DFT results

Task: estimate the DFT (LDA) result for TiFe3O6 (R3) (+2% biaxial strain in the (0001) plane).
Answer: magnetic moment per atom 0.40 μB/atom

Q: What does DFT (PBEsol) give for orthorhombic Fe2Ga (Cmmm) (external pressure of 6 GPa)?
A: The magnetic moment per atom is 0.00 μB/atom.

Q: What does DFT (r2SCAN) give for Cs2Co4Zn2O7 (P42/mnm)?
A: The magnetic moment per atom is 0.00 μB/atom.

Task: estimate the DFT (PBE) result for trigonal CrZr2CN2 (P3m1) (external pressure of 6 GPa).
Answer: magnetic moment per atom 0.33 μB/atom

Q: What does DFT (r2SCAN) give for Ti3VO8 (C2/m) (+1.5% uniaxial strain along [010])?
A: The magnetic moment per atom is 0.08 μB/atom.

Q: What does DFT (PBE) give for trigonal TaNbCo4 (P-3m1) (under biaxial strain of +1% in the (0001) plane)?
A: The magnetic moment per atom is 0.37 μB/atom.

Q: What does DFT (r2SCAN) give for monoclinic Cd2VPO7 (P21)?
A: The magnetic moment per atom is 0.00 μB/atom.

Task: estimate the DFT (PBE) result for Nb2FeB2 (Pmc21).
Answer: magnetic moment per atom 0.00 μB/atom

Task: estimate the r²SCAN0 result for hexagonal K6MnSe4 (P63mc) (FM ordering).
Answer: magnetic moment per atom 0.45 μB/atom

Task: estimate the WC result for orthorhombic CoFe (Cmm2) (+4.5% biaxial strain in (010), no Poisson relaxation).
Answer: magnetic moment per atom 2.21 μB/atom
When unstrained CoFe (Pm-3m) is measured, the saturation moment per atom is 2.42 μB (ordered alloy).

Q: What does PBE+U give for monoclinic HfTi2VO8 (Cm) (+3% biaxial strain in (001), no Poisson relaxation)?
A: The magnetic moment per atom is 0.08 μB/atom.

Q: What does DFT (PBEsol) give for ErNi2Si2 (I4/mmm) (-1.5% biaxial strain in the (100) plane)?
A: The magnetic moment per atom is 0.52 μB/atom.

Task: estimate the PBE+D3(BJ) result for trigonal vanadium diselenide (P-3m1) (+2.25% biaxial strain in (0001), no Poisson relaxation).
Answer: magnetic moment per atom 0.00 μB/atom

Task: estimate the DFT (PBE) result for hexagonal V2Mn12P7 (P-6).
Answer: magnetic moment per atom 0.67 μB/atom

Q: What does hybrid DFT (HSE06) give for rhombohedral MgCoO3 (R-3)?
A: The magnetic moment per atom is 0.20 μB/atom.

Task: estimate the DFT (PBEsol) result for NbCoCu (Imma) (+1.6% biaxial strain in the (001) plane).
Answer: magnetic moment per atom 0.11 μB/atom